When CsH$_{6}$IrZn (Pnma, no. 62) (spin-restricted) is calculated with DFT (r2SCAN), the ΔE$_{f}$ is -0.23 eV atom⁻¹. When Ca2Bi2O2Se3 (C2/m) is calculated with DFT (r2SCAN), the ion-clamped dielectric constant (r²SCAN) is 9.41. We ran DFT (r2SCAN) on B$_{16}$Cr$_{3}$Ta$_{4}$V$_{13}$ (Pmmm, no. 47) (remark: the magnetic order is undecided) and found that its max. atomic moment is 1.01 Bohr magnetons, its μ$_{0M}$ is 0.02 T, its unsigned degree of spin polarisation at E$_{F}$ is 5 % and its E(lowest non-FM order) − E(FM) is 0.0 meV per magnetic atom. When GeSe$_{3}$ (Cc, no. 9) is calculated with r2SCAN+rVV10, the ΔE$_{f}$ is -0.18 eV atom⁻¹. We ran DFT (r2SCAN) on MgMoCo (P63/mmc) and found that its ΔE$_{f}$ is 0.34 eV atom⁻¹. When a (113)-oriented surface of Al$_{4}$Cr$_{4}$NbV$_{3}$ (P4mm, no. 99) is calculated with DFT (r2SCAN), the E$_{surf}$ is 2.21 J/m^2. We ran r2SCAN+U on AsFe$_{6}$Li$_{10}$MnO$_{32}$P$_{7}$ (P1, no. 1) and found that its B$_{0}$ is 89 GPa. When C$_{2}$Cr$_{2}$GaTi (P6$_{3}$/mmc, no. 194) (spin-restricted) is calculated with DFT (r2SCAN), the theoretical band gap is 0.00 eV. When Sc$_{2}$O$_{3}$ (scandium sesquioxide) (R$\bar{3}$c, no. 167) is calculated with hybrid DFT (HSE06), the theoretical band gap is 6.04 eV. Measurements on Sc2O3 (cubic, Ia-3) find a band gap of 6.0 eV. We ran DFT (r2SCAN) on As$_{2}$Ge$_{4}$Li$_{3}$Mn (Pmmn, no. 59) and found that its volume is 20.0 A^3/atom. We ran r2SCAN+U on CrMnO$_{6}$Ru (P4$_{2}$nm, no. 102) and found that its theoretical band gap is 0.00 eV. We ran DFT (r2SCAN) on Ag$_{3}$CuNi (P4/nmm, no. 129) and found that its ΔE$_{f}$ is 0.12 eV atom⁻¹. We ran DFT (r2SCAN) on a (112)-oriented surface of O$_{2}$TlZr$_{2}$ (I4/mmm, no. 139) and found that its E$_{surf}$ is 1.25 J/m^2. When CdPd$_{3}$ (P6$_{3}$/mmc, no. 194) is calculated with DFT (r2SCAN), the shear elastic modulus is 29 GPa and the modulus of elasticity is 83 GPa. When B$_{2}$O$_{4}$V (P2$_{1}$, no. 4) is calculated with r2SCAN+U, the density ρ is 3.90 g/cm3. When B$_{3}$W$_{3}$Zr$_{2}$ (P4/mbm, no. 127) is calculated with DFT (r2SCAN), the volume is 13.3 A^3/atom.